PBEsol predicts that Fe4Sb4Se3S (space group P1) (at 10 GPa) has an atomic volume of 16 Å³/atom.